When Mg(Al)–F(O) in rhombohedral lanthanum aluminate (lowest-energy structure taken separately for each charge) is calculated with HSE06 hybrid DFT (remark: not checked against measurements), the (0/+) donor level above the valence band is 0.22 eV.

When Si(Hf)–Si(Hf) in monoclinic hafnium oxide (net magnetization 1 μB (q = +1), 0 μB (q = 0)) is calculated with HISS (remark: this method missed its lab check), the (0/+) donor level above the valence band is 1.37 eV and the donor ionization energy (0/+) is 5.20 eV.

When a Rh(Ga) center in zincblende gallium phosphide (lowest-energy structure taken separately for each charge) is calculated with HSE06 hybrid DFT (remark: the spin is unsure; not checked against measurements), the acceptor ionization energy (-/0) is 0.92 eV, the dε(0/-1)/dP, referenced to the VBM is 24 meV/GPa and the pressure coefficient of the energy separation from the (0/-1) level up to the CBM is -44 meV/GPa.

We ran DD-RSH-CAM on Bi incorporated on the Al sublattice in cubic aluminum phosphide (remark: spin-orbit coupling matters here, and is left out) and found that its (+/2+) double donor level above the valence band is 0.90 eV, its (+/2+) double donor level below the conduction band is 1.59 eV, its (0/+) donor level above the valence band is 1.49 eV and its donor ionization energy (0/+) is 1.00 eV.

We ran r2SCAN with HSE06 band edges on a Ca(Ba) center in tetragonal barium titanate (remark: the perfect host is probably unstable at 0 K; the carriers may be the host's own; a charge may not be stable; the host's gap is unsure; the carriers probably lie mostly on the host's atoms) and found that its (0/2+) transition level above the valence band is 0.43 eV and its (0/2+) transition level below the conduction band is 2.87 eV.

We ran r2SCAN with HSE06 band edges on Pt on Al's site in InAl3P4 (P-43m) (an ordered alloy) (remark: spin-orbit coupling matters here, and is left out; less sure for a partly filled d or f shell; the host's gap may be too narrow) and found that its (0/+) donor level above the valence band is 0.78 eV, its donor ionization energy (0/+) is 1.62 eV, its acceptor ionization energy (-/0) is 1.36 eV, its (-/0) acceptor level below the conduction band is 1.04 eV, its (2-/-) double acceptor level above the valence band is 1.99 eV and its (2-/-) double acceptor level below the conduction band is 0.42 eV.

When a N(Se) center in MgZn3Se4 (P-43m) (ordered alloy) is calculated with HSE06 hybrid DFT (remark: a lower state may be missing; a charge may not be stable; the host's gap may be too narrow; not checked against measurements), the (0/+) donor level above the valence band is 0.15 eV, the donor ionization energy (0/+) is 2.49 eV, the acceptor ionization energy (-/0) is 0.17 eV and the (-/0) acceptor level below the conduction band is 2.47 eV.

When a V(Se) center in zincblende zinc selenide (F-43m) (net magnetization 1 μB (q = +1), 0 μB (q = 0)) is calculated with DD-r2SCAN (remark: one charge is never the lowest (negative U)), the (0/+) donor level above the valence band is 1.20 eV and the donor ionization energy (0/+) is 1.61 eV.

We ran r2SCAN with HSE06 band edges on Se on O's site in HfSiO4 (I41/amd) (remark: an unsure finite-size correction; a charge may not be stable; the host's gap may be too narrow) and found that its (5+/6+) transition level above the valence band is 1.16 eV, its (5+/6+) transition level below the conduction band is 6.08 eV, its (4+/5+) transition level above the valence band is 1.34 eV and its (4+/5+) transition level below the conduction band is 5.90 eV.

When a Zr(i) center in baddeleyite (zirconia) (net magnetization 0 μB (q = +4), 1 μB (q = +3)) is calculated with HSE06 hybrid DFT (remark: an unsure charge correction), the (3+/4+) transition level above the valence band is 2.96 eV and the (3+/4+) transition level below the conduction band is 2.33 eV.

When a Ta(i) center in wurtzite gallium nitride (net magnetization 0 μB (q = +5), 1 μB (q = +4)) is calculated with DD-r2SCAN (remark: the same atoms are lower as another defect; an unsure charge correction), the (4+/5+) transition level above the valence band is 0.83 eV and the (4+/5+) transition level below the conduction band is 2.86 eV.

We ran r2SCAN with HSE06 band edges on a Re(Zn) center in MgZnO2 (Pmc2_1) (ordered alloy) (remark: spin-orbit coupling matters here, and is left out; less sure for a partly filled d or f shell; an unsure finite-size correction; the host's gap may be too narrow) and found that its (2+/3+) triple donor level above the valence band is 2.09 eV and its (2+/3+) triple donor level below the conduction band is 1.77 eV.